Simulation summary

When unstrained BaS (NaCl structure, Fm-3m) is measured, the smallest direct gap is 3.94 eV (2 K, at X). At the GW (G₀W₀@PBE) level, rock-salt BaS in Fm-3m (+2% biaxial strain in the (001) plane, other dimensions held) shows a calculated smallest direct gap of 3.706 eV.

According to DFT-r2SCAN, antifluorite Na₂Te has a calculated smallest direct gap of 2.655 eV.

According to DFT-r2SCAN, CaBe2As2 in P-3m1 has a calculated smallest direct gap of 1.755 eV.

Experiment gives SiC (3C, F-43m) a smallest direct gap of 6.0 eV (298 K). According to PBEsol0, wurtzite SiC has a calculated smallest direct gap of 5.763 eV.